With GGA-PBEsol, we obtain for CsGeClI2 (Pmmm) a density ρ of 4.545 g/cm3, an average nearest-neighbour interatomic distance of 3.014 Å, a lattice parameter a of 4.367 Å, a b lattice parameter of 5.156 Å, a c-axis length of 8.029 Å and a Ge-site bond length averaged over the 2 nearest neighbours of 2.578 Å.
Calculations on MgCdMnO3 (P3m1) with GGA-PBEsol yield a density ρ of 4.843 g/cm3, an average nearest-neighbour interatomic distance of 2.028 Å, a lattice parameter a of 3.420 Å, a c-axis length of 16.23 Å and a Mn-site bond length averaged over the 4 nearest neighbours of 2.027 Å.